CuMnSe<sub>2</sub> in R-3m, (11-20) slab, film thickness 7.4 Å
functional: DFT-PBE
work function Φ: 4.8 eV

PtPdSi2 in Pmn21, (100) surface, 5.4 Å film
functional: DFT-PBE
work function Φ: 4.7 eV

TaSnSe<sub>4</sub> in C2/m, two-dimensional (2D) nanosheet, 1L nanosheet
functional: DFT-PBE
work function Φ: 5.4 eV

rock-salt YAs in Fm-3m, (001) slab, film thickness 17.5 Å
functional: DFT-PBEsol
work function Φ: 4.3 eV